First-principles data

Compound  Space group  System  Theory  Conduction-band effective mass [m_0]
LaCo$_3$B$_4$O$_{12}$  R32, #155  biaxially strained by +1% in the (0001) plane  LAK  2.20